Q: What does PBEsol (partly with r2SCAN force constants) + T-matrix and Boltzmann transport give for a copper interstitial defect in wurtzite ZnO (direction-averaged, defect charge +1, carrier-phonon scattering not included) (remark: the same calculation in r2SCAN missed its lab check on dopants that give free carriers; the defect's scattering is probably a little low)?
A: The threshold defect concentration (lowering the lattice thermal conductivity at 300 K by 10%) is 7.9e+18 cm⁻³ and the threshold defect concentration (lowering the lattice thermal conductivity at 300 K by 50%) is 1.5e+20 cm⁻³.